DFT results

Formula; Case; Theory; Remark; Shortest bond from adsorbate Si to surface Ir [Å]; Shortest bond from adsorbate H to surface Ir [Å]; Longest Si-H bond length within the adsorbate [Å]; Si-Si bond length within the adsorbate [Å]
SiH3SiH2 adsorbed on Ir(111) precovered with 3.1 acac per nm²; 1.61 nm² cell, acac: acetylacetonate; rev-vdW-DF2; "the layer rearranges into a higher form than its reference, and a lower one may exist; the layer has a lower arrangement that the search missed; the search may have missed a lower arrangement of the layer"; 2.31; 1.65; 1.87; 2.37